With LDA, we obtain for Ge2Ti2Te5 [P-3m1] (remark: doubtful: it includes the strain energy of another functional's geometry) an E_f of -0.34 eV/atom. Calculations on Ge1 O4 Si1 [P21212, no. 18] (at 2 gigapascals) with PBE yield a d_max from Si to its first coordination shell of 1.842 Å and a volume change of -0.758 %. With RPBE+D3(BJ), we obtain for Ga1 In1 Se2 [P63mc, no. 186] (-1% equibiaxial strain in (0001)) a theoretical minimum direct energy gap of 0.730 eV. Calculations on Al2AsSb [Cm] with PBEsol yield a lattice parameter a of 21.78 Å, a unit-cell parameter b of 4.193 Å, a unit-cell parameter c of 7.253 Å, a density of 3.998 g/cm^3, a ⟨dNN⟩ of 2.527 Å and a cell angle beta (conventional cell) of 109.4 deg.